First-principles data

HISS gives Ta5Pt(100) (space group C2/m, No. 12) (film thickness 4.8 Å) (remark: doubtful) an electronic DOS in a window of about ±0.2 eV centered on the Fermi energy of 0.710 states/eV per atom.